Simulation summary

La4O8S4Ti3 in C2, no. 5 was studied in DFT-r2SCAN, where its bulk modulus equals 96 GPa. Within DFT-r2SCAN, O13S4Sr in C2/c, no. 15 is found to have a bulk modulus of 27 GPa. Hf3TiSn2C2 in P3m1 was studied in DFT-r2SCAN, where its bulk modulus equals 145 GPa. C10H12ClNO3 in P21, no. 4 was studied in r2SCAN+rVV10, where its bulk modulus equals 15 GPa. Ba2Nb3WO12 in R-3m was studied in r2SCAN+U, where its bulk modulus equals 97 GPa. Pd5Al in Pnma was studied in DFT-r2SCAN, where its bulk modulus equals 178 GPa. Within DFT-r2SCAN, Ni3Rh4 in Cm, no. 8 is found to have a bulk modulus of 231 GPa. Cu3RhSc4 in Pmmm, no. 47 was studied in DFT-r2SCAN, where its bulk modulus equals 107 GPa. Within DFT-r2SCAN, HfPd2Au2 in C2/m is found to have a bulk modulus of 176 GPa. Within r2SCAN+rVV10, AsO3Tl in R-3, no. 148 is found to have a bulk modulus of 43 GPa. CoNi2 in Immm was studied in DFT-r2SCAN, where its bulk modulus equals 223 GPa. Within r2SCAN+rVV10, C12H14N4NiO6 in P-1 is found to have a bulk modulus of 19 GPa. Within DFT-r2SCAN, As3Ca2Pd4 in I-4m2, no. 119 is found to have a bulk modulus of 98 GPa. Within DFT-r2SCAN, Fe5Ni in Cmmm, no. 65 is found to have a bulk modulus of 185 GPa. Al4La3Zn4 in Immm, no. 71 was studied in DFT-r2SCAN, where its bulk modulus equals 69 GPa. Within r2SCAN+rVV10, CaIn2Sb4Sr2 in C2/m, no. 12 is found to have a bulk modulus of 37 GPa. Within DFT-r2SCAN, Cu2NbSi4V in P4mm, no. 99 is found to have a bulk modulus of 171 GPa. Within DFT-r2SCAN, LaOS in Cmce, no. 64 is found to have a bulk modulus of 93 GPa. A-site-ordered perovskite Cu3Fe4O12Tb was studied in r2SCAN+U, where its bulk modulus equals 212 GPa. Within DFT-r2SCAN, Al5MgRh in P4/mmm, no. 123 is found to have a bulk modulus of 98 GPa. C5NbTi5 in C2/m, no. 12 was studied in DFT-r2SCAN, where its bulk modulus equals 235 GPa. Within r2SCAN+rVV10, K2P2Pd in Cmcm, no. 63 is found to have a bulk modulus of 28 GPa. Br4CsRb3 in Cmmm, no. 65 was studied in r2SCAN+rVV10, where its bulk modulus equals 15 GPa. Within DFT-r2SCAN, F10SrZr2 in C2/c, no. 15 is found to have a bulk modulus of 42 GPa.